Calculated properties

Formula  Symmetry  System  Theory  Remark  Result
TiB  Pnma  -  r2SCAN+SOC  not checked against measurements  ballistic conductance per area (across the (111) plane) 0.851 ×10¹⁵ S/m²; ballistic conductance per area (mean over all planes) 0.714 ×10¹⁵ S/m²
F_O in a-InGaZnO4 (cooling rate 270 K/ps)  -  O site with d(O–Zn) = 1.93 Å and d(O–In) = 2.06, 2.13 Å in the defect-free cell, εF at CBM, μ = ½E(F2) and ½E(O2)  DFT (r2SCAN)  a learned potential made the glass; not checked against measurements; one site in one model  formation energy (charge +1) -1.73 eV
monoclinic ZrO2  P21/c  Cu on Zr's site, charge +2, spin 3/2, about C1 symmetry, nucleus: O with 3 Zr at 2.08 to 2.16 Å, 6.09 Å from the atom with the most spin  DD-PBE0 on HSE06 geometries  a lower, rearranged state exists; the ground state is unsure  isotropic ¹⁷O hyperfine coupling a -2.86 MHz; axial ¹⁷O hyperfine coupling b (A∥ = a + 2b) -3.11 MHz; quadrupole coupling eQVzz/h of ¹⁷O -1.47 MHz; net spin on the atom (in its Voronoi cell) 0.054 electrons
In at the Σ5 (310)[001] symmetric tilt grain boundary in fcc Cu  -  one solute atom per 0.81 nm²  DFT (r2SCAN)  not checked against measurements  free-surface segregation energy from a substitutional site in bulk Cu (negative if bound) (solute left where the cleavage finds it) -1.19 eV
NH2* → NH* + H* over Mo(110) with a NH precoverage of 7.1 per nm²  -  cell cross-section 1.12 nm^2  r2SCAN+rVV10//rev-vdW-DF2  not checked against measurements; the layer rearranges into a higher form than its reference, and a lower one may exist; the layer has a lower arrangement that the search missed; the search may have missed a lower arrangement of the layer  reaction energy (each species adsorbed separately) -0.62 eV
N-decorated O vacancy near the interface of amorphous SiO2 on amorphous InGaZnO4 (interface model 2)  -  d_int = 2.3 Å (in a-InGaZnO4, from interface #1)  hybrid DFT (HSE06)  one site in one model  net spin moment (charge state +1) 0.00 μB; length of the N atom's shortest bond, to O (charge state +1) 1.452 Å; intrinsic atomic orbital (IAO) charge of the N atom (charge state +1) -0.71 e
solid Zn(tmeda)Cl2  -  molecular crystal, space group P21/c, 4 formula units per primitive cell  PBE0-D4//rev-vdW-DF2  the same calculation in rev-vdW-DF2 missed its lab check on differences between like compounds  static sublimation energy (no vibrations) 119.2 kJ/mol; sublimation enthalpy at 298 K 113.4 kJ/mol; D4 dispersion part of the static sublimation energy 78.1 kJ/mol
interstitial H in a stack of orthorhombic Hf0.5Zr0.5O2 between TiN(111) electrodes  -  1.8 angstrom from the electrode's outer atomic plane at interface no. 1, 6.3×10¹³ per square centimetre  LAK  one site in one model; the oxide holds a little charge at the Fermi level; only its sign was checked against measurements  shift of the electron barrier (positive if the effective work function rises) 0.01 eV
CsCl-type LiPd  Pm-3m  -  PBEsol + Boltzmann transport with electron-phonon scattering  the same calculation in r2SCAN missed its lab check  phonon-limited resistivity at 295 K 3.33 μΩ cm; electron mean free path at 295 K, as ρλ over the phonon-limited resistivity 27.1 nm
tetragonal (P42/nmc) Hf0.5Zr0.5O2 with Lu on 6.25% of the cation sites and Ta on 6.25% of the cation sites  -  stress-free, one quasi-random Hf14Zr14Lu2Ta2O64 cell  DFT (PBEsol)  the same calculation in r2SCAN+rVV10 missed its lab check  energy relative to the polar Pca21 phase 43.5 meV per formula unit
the intermediate in the aqueous cleavage of the Al-As bond of AlCl2(H2O)-AsH2 (a cluster model of AlAs) by acid hydrolysis with H3O⁺  -  3 further explicit waters, etchant at 1 mol/L, hydrolysis; at this point: with the bond whole and no new group other than water on the metal  ωB97M-V/SMD//B3LYP-D4  -  Al-As Wiberg bond order (bond to the leaving group) 0.49; intrinsic atomic orbital charge on the central Al 1.08 e; intrinsic atomic orbital charge on the leaving As 0.30 e
C2H4 adsorbed on Si(111)-(1×1)-H with monolayer H termination of the top Si atoms  -  molecular adsorption, coverage 0.87 nm⁻²  ωB97M-V//r2SCAN+rVV10  not checked against measurements; at best metastable, as a reacted form is lower in r2SCAN+rVV10  adsorption energy (negative if bound) -0.17 eV
amorphous SiO2  -  reaction Si-O + NH3 → Si-NH2 + H-O of one molecule with one Si-O bond, at one 1.63 Å bond picked as typical, with the attacked Si bonded to 4 O, and the leaving O to 2 Si at an angle of 126° to the bond  r2SCAN+rVV10  not checked against measurements; a learned potential made the glass; other bonds change too  energy of the molecule beside the bond before it reacts (relative to the free gas and the empty glass) -0.35 eV
P atom at the [1-210]-axis symmetric tilt grain boundary on the (20-21) plane of hcp Ru  -  one segregated atom for every 0.72 nm² of boundary  RPBE  only its sign in r2SCAN was checked against measurements  Rice-Wang change in the work of separation per solute atom (negative if embrittling) (solute at its most stable site on either fracture surface) -1.71 eV
gaseous Al(OiPr)  -  name: isopropoxoaluminium  CCSD(T)//ωB97X-D3(BJ)  not checked against measurements  vertical ionization energy 8.72 eV; adiabatic ionization energy 8.58 eV
amorphous In-Ga-Zn oxide (In:Ga:Zn = 1:3:2)  -  O atom (bonded to 1 In and 2 Ga; 2.94 Å from the defect) at interstitial H (charge -1; as H on metal; nearest metals Zn at 1.8 Å, In at 1.9 Å, Ga at 2.7 Å, In at 3.2 Å and Ga at 3.2 Å)  DFT (r2SCAN)  such values missed their lab check; a learned potential made the glass; usually not the lowest form at this charge  quadrupole coupling C_Q of ¹⁷O 5.53 MHz; field-gradient asymmetry η 0.83
gaseous Ta(SiH3)Cl4⁻  -  doublet, anion of: tetrachloro(silyl)tantalum  ωB97X-D3(BJ)  -  zero-point energy 0.783 eV
hydroxylated monoclinic HfO2(-111) surface (2.3 terminal OH/nm², 2.3 bridging OH/nm²)  -  C atom (in C4H12NSi; bonded to 3 H and N; one of 2 alike) of the adsorbed product of the step O-H* + SiMe2(NMe2)2 → O-SiMe2(NMe2)* + HNMe2, surface coverage 0.76 nm⁻²  HSE06 ΔSCF on r2SCAN+rVV10 geometries  not checked against measurements; the product may have lower forms  core-level C 1s binding-energy shift (relative to C bonded to 3 H and N in gaseous SiMe2(NMe2)2) -0.49 eV
surface-bound Hf(HN(CH3)2)(NH) on HfN (100), Hf/N-terminated  -  -  optB88-vdW//rev-vdW-DF2  the same calculation in rev-vdW-DF2 missed its lab check; the program warned about an electronic state  formation energy (against Hf(s), CH4(g), NH3(g) and H2(g)) 0.33 eV
wurtzite ZnO with 4.17% Be on the cation sublattice  -  zero stress, single Zn46Be2O48 SQS, homogeneous polarization switching via the nonpolar h-BN-like phase  DFT (LDA)  the same calculation in r2SCAN+rVV10 missed its lab check; real films switch at far lower fields  intrinsic coercive field from the path's steepest slope (forward) 22.7 MV/cm; intrinsic coercive field from the path's steepest slope (backward) 22.6 MV/cm
the gas-phase ion-pair formation e⁻ + Si(O)HMe → Si(O)Me⁺ + H⁻ + e⁻  -  -  ωB97M-V//ωB97X-D3(BJ)  not checked against measurements  thermochemical threshold energy at 0 K 10.91 eV
one H2S molecule on free-standing monolayer h-BN with a triangular nine-atom hole (six B and three N) whose 9 rim atoms each carry one H  -  -  RPBE-D3(0) on r2SCAN+rVV10 geometries  r2SCAN+rVV10 missed its lab check on the few such cases measured  adsorption energy (in its physisorption well, negative if bound) -0.360 eV
thermal ALD of rhodium on Rh(111) with [RhCl(PF3)2]2 as the precursor, followed by O2 and then CH3OH  -  doses: 10 Pa for 2 s then 100 Pa for 10 s then 100 Pa for 10 s, with 5 s purges  a mean-field microkinetic model on RPBE//rev-vdW-DF2 (worse than guessing on published processes)  this model missed its lab check; no growth of Rh; that may be false, as this functional puts deposition too far uphill; not yet steady  net Rh growth per cycle (100 °C) 0.00 atoms/nm²
Si4O5N2 in non-crystalline form  -  one HCl molecule, at the migration bottleneck of one glass model, inside a ring with 7 Si, 1 N and 6 O members, centred 2.02 Å from the nearest atom before gas insertion, tightest contact 2.05 Å from guest H to host O  r2SCAN on r2SCAN+rVV10 geometries  not checked against measurements; a learned potential made the glass; for the intact gas, which may also react with the glass  barrier to permeation (highest point of the easiest path through the glass, relative to the free gas) 3.16 eV; barrier to diffusion (highest point of the easiest path through the glass, relative to the lowest site) 3.35 eV